DFT results

Q: What does r2SCAN give for Al-site Co at the coincidence interface of RuAl(110) on O-terminated α-quartz SiO₂(0001) (area per solute 1.26 nm², supercell with 10:6 surface cells, rotation angle 0°, in-plane strains in SiO₂ of 1.1% and -1%) (remark: not checked against measurements; an idealized interface, with no sites tried inside the SiO2; the partner has distorted; the host has moments that may be an artifact; the interface was relaxed in a higher electronic state)?
A: The segregation energy from a substitutional site in bulk RuAl (negative if bound) (most stable site) is -0.22 eV.

Q: What does r2SCAN give for Ti_Ru at the Σ5 (210)[001] STGB of CsCl-type RuAl (Ru substitutional site, 2.8 Å off the boundary plane, 1 solute/1.19 nm²) (remark: not checked against measurements)?
A: The segregation energy from a substitutional site in bulk RuAl (negative if bound) is -0.69 eV.

Q: What does r2SCAN give for aluminum on Ru sites in the RuAl(110) / Si-terminated 3C-SiC(111) coincidence interface (antisite substitution for Ru at a distance of 3.2 Å from the interface plane, one antisite per 1.64 nm², 13:20 surface-cell coincidence, 16.1° rotation, strain on SiC 0.8% and -1.3%) (remark: not checked against measurements; an idealized interface, with no sites tried inside the SiC; the host has moments that may be an artifact)?
A: The segregation energy from a substitutional site in bulk RuAl (negative if bound) is -0.08 eV.